DFT results

Calculations on a Zn atom (bonded to 4 O; 2.41 Å from the defect) at interstitial H (charge +1; as a hydroxyl; nearest metals Zn at 2.4 Å, Zn at 2.4 Å, In at 2.7 Å, In at 2.7 Å and In at 2.7 Å) in low-density a-InGaZnO₄ model with ρ = 5.24 g·cm⁻³ with HSE06 on r2SCAN geometries (remark: such values missed their lab check; a learned potential made the glass) yield a ⁶⁷Zn quadrupolar coupling constant C_Q of 19.0 MHz.